{"formula": "CaSc₂O₄", "sg": "Cmcm", "xc": "r2SCAN", "electron effective mass m* [mₑ]": 0.88}